formula, symmetry, functional, remark, result
mcconnellite (copper(I) chromite), -, HSE06, the highest polar mode's, TO(Γ) frequency 692 cm^-1
Ba2GdInTe5, Cmc2_1, vdW-DF2, -, spin contribution to the Gd magnetic moment 6.89 Bohr magnetons